DFT results

formula & space group & theory & remark & total magnetic moment per atom [μB/atom] & experiment \\
\hline
cubic DyFeO3 & Pm-3m, No. 221 & r2SCAN+U & 4f moments left out & 0.00 & - \\
Y2ZnN & Cmcm & DFT (r2SCAN) & - & 0.00 & - \\
tetragonal LaPtGa3 & I4mm, No. 107 & DFT (r2SCAN) & - & 0.00 & - \\
cubic TiWTc2 & Fm-3m, No. 225 & DFT (r2SCAN) & - & 0.00 & - \\
Rb2Li2SiO4 & P-1 & DFT (r2SCAN) & - & 0.00 & - \\
orthorhombic Ca5Sb2Te2 & Cmce, No. 64 & hybrid DFT (HSE06) & - & 0.00 & - \\
LiSrSb & Pnma & optB86b-vdW & - & 0.00 & - \\
SrZn2O3 & Cmc21 & DFT-PBEsol & - & 0.00 & - \\
triclinic Ba2PbO3 & P-1, No. 2 & hybrid DFT (HSE06) & - & 0.00 & - \\
rhombohedral Co7Pd6 & R-3m, No. 166 & DFT (r2SCAN) & - & 1.20 & - \\
AgGa2AsSe2 & I-4m2 & hybrid DFT (HSE06) & - & 0.00 & - \\
monoclinic Ba4Cu2O7 & P21/c, No. 14 & r2SCAN+U & - & 0.00 & - \\
monoclinic Cr3S4 & - & DFT (r2SCAN) & - & 0.00 & - \\
orthorhombic MgZn2S3 & Cmc21, No. 36 & hybrid DFT (HSE06) & - & 0.00 & - \\
GaSI & I41/a & r2SCAN+rVV10 & - & 0.00 & - \\
orthorhombic SrCa2Rh & Pnma, No. 62 & DFT (r2SCAN) & - & 0.00 & - \\
triclinic NiNbO3 & P-1, No. 2 & r2SCAN+U & - & 0.00 & - \\
orthorhombic NaP5 & Pnma, No. 62 & DFT (r2SCAN) & - & 0.00 & - \\
monoclinic ordered Hf0.75Zr0.25O2 & P2, No. 3 & DFT (r2SCAN) & - & 0.00 & - \\
tetragonal AgHg2AlTe4 & I-4, No. 82 & r2SCAN+rVV10 & - & 0.00 & - \\
Sr3Nd2Sn4 & P21/c & DFT (r2SCAN) & 4f moments left out & 0.00 & - \\
rhombohedral ordered MgSe0.75S0.25 & R3m, No. 160 & DFT (r2SCAN) & - & 0.00 & - \\
monoclinic NaCu3Al9 & C2/m, No. 12 & DFT (r2SCAN) & - & 0.00 & - \\
Ba4OF6 & P42/nmc & DFT (r2SCAN) & - & 0.00 & - \\
CrRh3 & P-6m2 & DFT (r2SCAN) & - & 0.00 & - \\
orthorhombic CdIn2GeN4 & Pmn21, No. 31 & HSE06+D3 & - & 0.00 & - \\
tetragonal Ba2Fe2OS2F2 & I4/mmm, No. 139 & DFT (r2SCAN) & - & 0.00 & - \\
hexagonal Mn3Ga & - & DFT (r2SCAN) & - & 0.96 & saturation moment per atom = 0.015 μB (Ni3Sn type (D0_19), 0 K, from saturation magnetization) \\
Ag2HgSiSe2S2 & C2 & r2SCAN+rVV10 & - & 0.00 & - \\
monoclinic Mn2GaGe & P21, No. 4 & DFT (r2SCAN) & - & 0.00 & - \\
ilmenite-type MnGeO3 & R-3 & DFT (r2SCAN) & - & 0.00 & - \\
rhombohedral NaVO2 & R-3m, No. 166 & r2SCAN+U & - & 0.00 & - \\